Computed values

* Fe3Ge (Pm-3m): PET-OMat-S (machine-learned potential) modulus of rigidity (Hill average) 64.40 GPa, Hill-averaged Young's modulus 168.7 GPa, elastic stiffness c11 193.6 GPa, elastic stiffness c12 124.8 GPa, elastic stiffness c44 97.89 GPa, Poisson's ratio (Voigt–Reuss–Hill average) 0.310
* monoclinic Zn₂Ge₂SbP₃ (C2): PET-OMat-S (machine-learned potential) modulus of rigidity (Hill average) 40.41 GPa, Hill-averaged Young's modulus 99.81 GPa, maximum zone-centre phonon frequency ω_max of the modelled cell 353.6 cm⁻¹, enthalpy of mixing ΔH_mix from the I4̄2d end members ZnGeP₂ and ZnGeSb₂ 37.63 meV per atom, Poisson's ratio (Voigt–Reuss–Hill average) 0.235, speed of sound (longitudinal, polycrystalline) 5.077 km/s
* monoclinic Si₃CSn₂ (Cm): PET-OMAD-S (machine-learned potential) modulus of rigidity (Hill average) 46.14 GPa, Hill-averaged Young's modulus 117.5 GPa, Poisson's ratio (Voigt–Reuss–Hill average) 0.273, speed of sound (longitudinal, polycrystalline) 5.665 km/s, transverse acoustic velocity vT in polycrystalline form 3.166 km/s, Debye temperature (elastic) 386.2 K
* tetragonal AlInN₂ (P4/mmm): vdW-DF3-opt2 modulus of rigidity (Hill average) 133.1 GPa, Hill-averaged Young's modulus 327.6 GPa, Poisson's ratio (Voigt–Reuss–Hill average) 0.231, speed of sound (longitudinal, polycrystalline) 7.649 km/s, transverse acoustic velocity vT in polycrystalline form 4.527 km/s, Debye temperature (elastic) 674.3 K
* hexagonal Ta₂PtAl₃ (P6₃/mmc): PET-OMat-S (machine-learned potential) modulus of rigidity (Hill average) 100.1 GPa, Hill-averaged Young's modulus 252.0 GPa, elastic stiffness c11 300.7 GPa, elastic stiffness c12 87.87 GPa, elastic stiffness c13 116.2 GPa, elastic stiffness c33 325.3 GPa
* rhombohedral Cs₃Rb₂CuBiSb (R3m): DFT-r2SCAN modulus of rigidity (Hill average) 6.55 GPa, Hill-averaged Young's modulus 17.06 GPa, enthalpy of mixing ΔH_mix from the R3̄m end members Cs₃Rb₂CuSb₂ and Cs₃Rb₂CuBi₂ 0.406 meV per atom, Poisson's ratio (Voigt–Reuss–Hill average) 0.302, speed of sound (longitudinal, polycrystalline) 2.236 km/s, transverse acoustic velocity vT in polycrystalline form 1.191 km/s
* triclinic Ag₃Br₂Cl₂ (P1̄): MACE-MPA-0 (machine-learned potential) modulus of rigidity (Hill average) 7.47 GPa, Hill-averaged Young's modulus 19.56 GPa, Poisson's ratio (Voigt–Reuss–Hill average) 0.309, speed of sound (longitudinal, polycrystalline) 2.357 km/s, transverse acoustic velocity vT in polycrystalline form 1.238 km/s, Debye temperature (elastic) 137.4 K
* monoclinic ScPb₂BiO₆ (P2₁/c): MACE-MPA-0 (machine-learned potential) modulus of rigidity (Hill average) 54.40 GPa, Hill-averaged Young's modulus 141.8 GPa, Poisson's ratio (Voigt–Reuss–Hill average) 0.303, speed of sound (longitudinal, polycrystalline) 4.711 km/s, transverse acoustic velocity vT in polycrystalline form 2.503 km/s, Debye temperature (elastic) 340.6 K